First-principles data

luzonite-type Ga0.75Al0.25As, Zn_i, chemically ordered alloy
functional: r²SCAN
remark: the guest may have taken a host atom's site
distance from the Zn atom to its nearest neighbour, As (charge 0): 2.35 Å